With HSE06 hybrid DFT, we obtain for NiHg (Pm-3m) ((001) plane strained biaxially by -1.5%) a computed E_gap of 0.00 eV. With HSE06 hybrid DFT, we obtain for BiSr2SbO6 (R-3) (under 8 GPa) a computed E_gap of 3.52 eV. Calculations on SnAgBaNaTe4 (I-4) with HISS yield a computed E_gap of 1.38 eV. With TPSSh, we obtain for Cd2Mg4TeSe5 (P1) (-2% strain applied along the [001] axis) a computed E_gap of 2.56 eV.